Computed values

Formula; Symmetry; Case; Method; Remark; Result
B2 RuGa; Pm-3m; -; RPBE + Boltzmann transport with electron-phonon scattering; the same calculation in r2SCAN missed its lab check; "phonon-limited electrical resistivity at 295 K 13.2 μΩ·cm; electron mean free path λ at 295 K, from the ρλ product and the phonon-limited resistivity 4.47 nm"
an isolated pair of neutral Ti and Kr atoms; -; lowest electronic state found, head-on collision, by centre-of-mass energy; scalar-relativistic MP2; not checked against measurements; "closest-approach distance at 1 eV 2.398 angstrom; closest-approach distance at 3 eV 2.029 angstrom; closest-approach distance at 10 eV 1.687 angstrom; closest-approach distance at 30 eV 1.381 angstrom; closest-approach distance at 100 eV 1.064 angstrom; closest-approach distance at 300 eV 0.807 angstrom"
amorphous InGaZnO4 (cooled at 270 K/ps); -; "O atom (bonded to 1 In, 2 Ga and 1 Zn; 3.04 Å from the defect) at an O vacancy (charge 0; the missing O was bonded to 1 In, 1 Ga and 1 Zn; nearest metals Ga at 1.6 Å, In at 2.4 Å, Zn at 2.5 Å, Zn at 2.8 Å and In at 3.0 Å)"; DFT-r2SCAN; "such values missed their lab check; a learned potential made the glass; it may ionize in a larger cell"; "C_Q (e²qQ/h) of ¹⁷O -2.21 MHz; electric-field-gradient (EFG) asymmetry η 0.76"
an isolated pair of neutral O and In atoms; -; lowest electronic state found, positive if the In end is positive; scalar-relativistic r2SCAN; -; "permanent dipole moment (PDM) at R = 0.2 Å -0.86 D; permanent dipole moment (PDM) at R = 0.25 Å -1.71 D; permanent dipole moment (PDM) at R = 0.3 Å -1.95 D; permanent dipole moment (PDM) at R = 0.35 Å -2.26 D; permanent dipole moment (PDM) at R = 0.4 Å -2.74 D; permanent dipole moment (PDM) at R = 0.45 Å -2.08 D"
gaseous Y(NH2)2⁻; -; singlet, anion of: diamidoyttrium; ωB97X-D3(BJ); -; "ZPVE 1.255 eV; lowest harmonic vibrational wavenumber 85 cm-1; highest ν_harm 3608 cm-1"
wurtzite-structure AlN containing 8.33 at.% zinc and 8.33 at.% silicon relative to total cations; -; ε = +2% (biaxial), (0001) film, Al40Zn4Si4N48 SQS supercell, collective wurtzite-to-wurtzite inversion via the layered-hexagonal geometry; HSE06 on r2SCAN+rVV10 geometries; not checked against measurements; energy barrier for polarization reversal 314.4 meV per formula unit
CH3CHCHC/Ir(111); -; -; rev-vdW-DF2; this method missed its lab check; energy of formation from CH4(g) and H2(g) 2.77 eV
amorphous InZnO_x (In/Zn = 1/1); -; "O atom (neighbours Zn at 2.00 Å (which has 4 O), Zn at 2.02 Å (4 O), Zn at 2.09 Å (4 O), In at 2.20 Å (6 O); 3.44 Å from the defect) at an O vacancy (charge 0; the missing O was bonded to 1 In and 3 Zn; nearest metals In at 1.7 Å, Zn at 1.7 Å, Zn at 1.7 Å, Zn at 2.6 Å and Zn at 3.3 Å)"; HSE06 on r2SCAN geometries; "such values missed their lab check; a learned potential made the glass"; "C_Q (e²qQ/h) of ¹⁷O 2.89 MHz; electric-field-gradient (EFG) asymmetry η 0.69"
gas-phase dissociative electron attachment e⁻ + Sn(NHMe)4 → Sn(NHMe)3⁻ + NHMe; -; -; r2SCAN-D4//ωB97X-D3(BJ); not checked against measurements; minimum energy thermochemically required for the reaction at 0 K 0.45 eV
alpha-GaN; -; interstitial F (F_i), charge -1, atom: F with 6 Ga at 1.98 to 2.56 Å and 6 N at 2.31 to 2.43 Å, part of the defect; PBEsol ΔSCF on r2SCAN geometries; such values missed their lab check, which had only other elements; ΔEB(F 1s) relative to F_N (q = +2) -3.31 eV
ligand redistribution WCl6(g) + Si2H6(g) → WHCl5(g) + SiH3SiH2Cl(g); -; -; r2SCAN-D4//ωB97X-D3(BJ); not checked against measurements; enthalpy of reaction at 298 K 17.4 kJ/mol
gaseous (hexafluoroacetylacetonato)(vinyltrimethylsilane)copper (Cu(hfac)(vtms)); -; Cu atom (bonded to 2 O and 2 C), in the isolated-molecule limit; r2SCAN on r2SCAN+rVV10 geometries; -; "ground-state QTAIM charge of Cu 0.79 e; final-state partial charge on Cu from Bader analysis, including the charge of the core hole 1.27 e"
HfZrO4; Pc; oxygen divacancy (VO–VO), polar orthorhombic phase, Hf and Zr in alternate (001) planes, charge -1, spin 1/2, on the O site with 2 Hf and 2 Zr at a mean 2.19 Å and the O site with 2 Hf and 2 Zr at a mean 2.19 Å, about C1 symmetry, nucleus: Zr with 5 O at 2.12 to 2.28 Å, with the most spin; DFT-HSE06; this charge is never the stable one; "Voronoi spin population of the atom 0.390 electrons; spin-up minus spin-down s occupation in the atom's PAW sphere 0.026 electrons; net p-electron spin within the atom's projector augmented-wave sphere 0.001 electrons; d-orbital spin population in the atom's PAW sphere 0.227 electrons; f-orbital spin population in the atom's PAW sphere 0.001 electrons"
bare m-HfO2(-111) surface; -; "surface Hf atom (bonded to 6 O, and to Cl of the adsorbate; 1.3 Å below the adsorbate-free surface's top heavy atom) beside the adsorbed product of the step MoO2Cl2 → MoO2Cl* + Cl*, surface coverage 0.76 nm⁻²"; HSE06 ΔSCF on r2SCAN+rVV10 geometries; "its lab check passed, but had no case like this; the product may have lower forms; less sure for a transition metal in a compound"; ΔEB(Hf 4f7/2) relative to the substrate line 0.11 eV
Fe single atom on a free-standing 1H-MoTe2 monolayer with a single O-for-Te substitution in the top Te layer; -; at its adsorption site for approach from above, sheet supercell of 63 atoms; HSE06+rVV10 on r2SCAN+rVV10 geometries; -; "highest occupied molecular orbital (HOMO) energy with respect to the vacuum on the atom's side of the sheet -4.45 eV; lowest unoccupied level relative to vacuum on the atom side -3.82 eV"
Ru(EtCp)2 adsorbed on hydroxylated anatase TiO2(001), with 4.7 terminal OH per nm²; -; intact molecule, surface coverage 0.78 nm^-2; r2SCAN+rVV10; "not checked against measurements; the real surface's reconstruction is left out"; E_slab+ads − E_slab − E_ads,free -1.05 eV